Calculated properties

At the LDA level, InVSe$_{4}$ (space group Pmn2$_{1}$) (remark: doubtful: it includes the strain energy of another functional's geometry) shows an energy of formation of -0.43 eV per atom.